Simulation summary

Within TASK, KLi2Sb (space group No. 59) is found to have a hole mass (harmonic mean over directions) of 0.490 m_e.

A two-dimensional structure of Ga3In3STe5 (space group No. 8) (1L) was studied in r²SCAN+D3(BJ), where its hole mass (harmonic mean over directions) equals 0.446 m_e.

Within DFT-r2SCAN, Ge4O9Pb (space group No. 188) is found to have a hole mass (harmonic mean over directions) of 3.408 m_e.

OTl2 (space group No. 166) was studied in DFT (LDA) (remark: doubtful: the gap is so narrow that the bands may be inverted), where its hole mass (harmonic mean over directions) equals 0.102 m_e.

Within DFT-PBEsol, Ga2Te5 (space group No. 87) is found to have a hole mass (harmonic mean over directions) of 0.297 m_e, a shear modulus (Hill average) of 19.90 GPa, a Young's modulus (Hill average) of 46.18 GPa, an elastic constant C11 of 49.79 GPa, an elastic constant C12 of 1.88 GPa and an elastic constant C13 of 9.63 GPa.

Within vdW-DF-cx, AlLaO6Sc2 (space group No. 146) (remark: doubtful) is found to have a hole mass (harmonic mean over directions) of 2.019 m_e.

Within DFT-r2SCAN, Cu2Li2S4Ti (space group No. 121) is found to have a hole mass (harmonic mean over directions) of 0.926 m_e.

ordered In0.2Al0.6Ga0.2Sb (space group No. 8) was studied in MGGAC, where its hole mass (harmonic mean over directions) equals 0.258 m_e and its median energy of the optical transitions equals 4.278 eV.

Bi3SbS2Se4 (space group Pm) was studied in rVV10, where its hole mass (harmonic mean over directions) equals 0.380 m_e, its shear modulus (Hill average) equals 21.18 GPa, its Young's modulus (Hill average) equals 53.40 GPa, its highest zone-centre vibration of the computed cell equals 228.8 cm⁻¹, its energy of mixing from Sb2SSe2 and Bi2SSe2 in the R3m structure equals 2.505 meV/atom and its Poisson's ratio (Hill average) equals 0.260.

CdPb2S3 (space group No. 44) was studied in DFT (LDA), where its hole mass (harmonic mean over directions) equals 0.529 m_e.

MgHgCd6S4Se4 (space group Pm) was studied in DFT-PBEsol, where its hole mass (harmonic mean over directions) equals 0.241 m_e and its energy of mixing from HgCd3S2Se2 and MgCd3S2Se2 in the R3m structure equals 0.412 meV/atom.

Within SCAN+rVV10, AsFrNa2S4 (space group No. 121) is found to have a hole mass (harmonic mean over directions) of 1.460 m_e.

Within MS-PBEl, LaO6Y3 (space group No. 8) is found to have a hole mass (harmonic mean over directions) of 1.113 m_e.

BiBr4Cl2InRb2 (space group No. 1) was studied in DFT-PBEsol, where its hole mass (harmonic mean over directions) equals 0.192 m_e and its energy of mixing from Rb2InBiCl6 and Rb2InBiBr6 in the R3 structure equals 0.788 meV/atom.

Within DFT-r2SCAN, ordered Ba2Sn0.5Ge0.5P2 (space group No. 4) (remark: doubtful) is found to have a hole mass (harmonic mean over directions) of 0.717 m_e.

Ag4AuCuTe8V2 (space group No. 119) was studied in DFT-PBEsol, where its hole mass (harmonic mean over directions) equals 0.385 m_e, its median energy of the optical transitions equals 2.568 eV and its energy of mixing from Ag2CuVTe4 and Ag2AuVTe4 in the P-42m structure equals 1.429 meV/atom.

Pt4Ag2Se3S3 (space group P3m1) was studied in DFT-r2SCAN, where its hole mass (harmonic mean over directions) equals 0.772 m_e, its shear modulus (Hill average) equals 22.81 GPa, its Young's modulus (Hill average) equals 61.41 GPa, its energy of mixing from Pt2AgSe3 and Pt2AgS3 in the P-3m1 structure equals 7.983 meV/atom, its Poisson's ratio (Hill average) equals 0.346 and its longitudinal speed of sound in a polycrystal equals 3.225 km/s.

Within DFT-r2SCAN, ordered Mg0.25Zn0.75Se0.75Te0.25 (space group No. 160) is found to have a hole mass (harmonic mean over directions) of 0.313 m_e.

Within r²SCAN+D3(BJ)-ATM, LaNa2S2SbTe2 (space group No. 10) is found to have a hole mass (harmonic mean over directions) of 0.469 m_e.

Lu2SnTe (space group No. 122) was studied in OFR2, where its hole mass (harmonic mean over directions) equals 0.480 m_e.

K2MgS4Zr (space group No. 10) was studied in DFT-PBEsol, where its hole mass (harmonic mean over directions) equals 0.631 m_e, its shear modulus (Hill average) equals 29.96 GPa, its Young's modulus (Hill average) equals 74.93 GPa, its Poisson's ratio (Hill average) equals 0.251, its longitudinal speed of sound in a polycrystal equals 5.506 km/s and its transverse speed of sound in a polycrystal equals 3.176 km/s.

Within TASK, ordered WSe0.5Te1.5 (space group No. 10) is found to have a hole mass (harmonic mean over directions) of 1.262 m_e.

Within DFT-r2SCAN, CaFNSr (space group No. 160) (remark: doubtful) is found to have a hole mass (harmonic mean over directions) of 3.090 m_e.

Within DFT-PBEsol, BiS18Sb3Si6 (space group No. 143) (remark: doubtful) is found to have a hole mass (harmonic mean over directions) of 1.501 m_e.

LiNaTe2Zn (space group No. 156) was studied in DFT (LDA), where its hole mass (harmonic mean over directions) equals 0.325 m_e.

PtSeSn (space group No. 29) was studied in DFT-PBEsol (remark: doubtful: the gap is so narrow that the bands may be inverted), where its hole mass (harmonic mean over directions) equals 0.352 m_e.

ordered Sn0.5Ge0.5Se0.125S0.125Te0.75 (space group No. 8) was studied in rev-vdW-DF2 (remark: doubtful: the gap is so narrow that the bands may be inverted), where its hole mass (harmonic mean over directions) equals 0.261 m_e.

Within MS1, AsCaP2 (space group No. 2) is found to have a hole mass (harmonic mean over directions) of 0.456 m_e.

O3PtSe (space group No. 11) was studied in mBEEF, where its hole mass (harmonic mean over directions) equals 2.274 m_e.

Within r²SCAN+SOC, CsSeTeTi (space group No. 9) (remark: doubtful) is found to have a hole mass (harmonic mean over directions) of 4.094 m_e.

Within HLE17, ordered GaTe0.25Se0.5S0.25 (space group No. 6) is found to have a hole mass (harmonic mean over directions) of 0.427 m_e.

Within DFT-r2SCAN, Pb4S4SeSn (space group No. 8) (remark: doubtful) is found to have a hole mass (harmonic mean over directions) of 0.136 m_e.